Computed values

r²SCAN run on Sn4Pt3U3 (space group I-43d, #220) finished: m(Pt) = 0.00 Bohr magnetons
r2SCAN+U run on CoLiP3O9 (space group P212121, #19) finished: m(Co) = 2.65 Bohr magnetons
r²SCAN run on Ni15Fe4As (space group P4/mmm, #123) finished: m(As) = 0.06 Bohr magnetons
r2SCAN+U run on MoNa2CsF6 (space group P21/c, #14) finished: m(Mo) = 1.73 Bohr magnetons
r²SCAN run on Rh5Gd2B4 (space group Fmmm, #69) finished: m(Gd) = 7.12 Bohr magnetons
r²SCAN run on GaCuTlF6 (space group C2, #5) finished: m(Cu) = 0.78 Bohr magnetons
r²SCAN run on Mn3Hf2Si (space group C2/m, #12) finished: m(Hf) = -0.26 Bohr magnetons
r2SCAN+rVV10 run on Am(SO4)2·4H2O (space group Fddd, #70) finished: m(Am) = 4.74 Bohr magnetons
r²SCAN run on OsRb2Cs3O6 (space group C2/m, #12) finished: m(Os) = 0.41 Bohr magnetons
r²SCAN run on Ni12PtSb3 (space group P4/mmm) finished: m(Pt) = 0.25 Bohr magnetons
r²SCAN run on IrRh2Ba3O9 (space group R-3m, #166) finished: m(Rh) = 0.15 Bohr magnetons, m(Ir) = 0.13 Bohr magnetons
r2SCAN+rVV10 run on Eu2SrSbI3 (space group P4/mmm, #123) finished: m(Eu) = 6.92 Bohr magnetons, m(Sb) = -0.07 Bohr magnetons